Computed values

compound & symmetry & case & method & result \\
\hline
Ir₄Sc₃Ti(110) slab & P4/mmm & 8.7 Å slab & r2SCAN & work function φ 4.26 eV \\
Ni₅Ti₃ & Amm2 & - & PBEsol & mass per unit volume 7.466 g/cm³; mean nearest-neighbour (NN) spacing 2.447 angstrom; a-axis lattice constant 4.207 angstrom; cell parameter along the b axis 5.251 angstrom; lattice constant c 8.800 angstrom; mean Ti–neighbor distance (12 nearest neighbors) 2.601 angstrom \\